Q: What does r2SCAN+SOC give for AgCd2Ga in R3m, #160 (at the lattice parameters of AgZn2Ga)?
A: The near-Fermi-level density of states (DOS, window half-width ≈ 0.2 eV) is 0.244 states/eV per atom and the mean carrier speed at the Fermi energy is 10.97 10⁵ m/s.

Q: What does DFT-HSE06 give for TiAg2In4 in P4/mmm, #123?
A: The near-Fermi-level density of states (DOS, window half-width ≈ 0.2 eV) is 0.332 states/eV per atom.

Task: estimate the AM05+SOC result for Mn3Si in Fm-3m (-1.2% uniaxial strain along [001]) (remark: doubtful).
Answer: near-Fermi-level density of states (DOS, window half-width ≈ 0.2 eV) 1.052 states/eV per atom, highest spin magnetic moment among all atomic sites 2.163 Bohr magnetons and magnitude of the largest atomic orbital magnetic moment 0.014 Bohr magnetons
As measured, unstrained Mn3Si (Heusler type, Fm-3m) has an ordered moment of 0.2 μB (for Mn, Mn II site, approximate).

Q: What does DFT-PBEsol give for HfRhCuZn in I-4m2, #119?
A: The near-Fermi-level density of states (DOS, window half-width ≈ 0.2 eV) is 0.409 states/eV per atom, the mean carrier speed at the Fermi energy is 2.464 10⁵ m/s, the G_Hill is 39.72 GPa, the Young's modulus E in the Hill approximation is 110.5 GPa, the elastic stiffness constant C11 is 180.1 GPa and the elastic stiffness constant C12 is 165.9 GPa.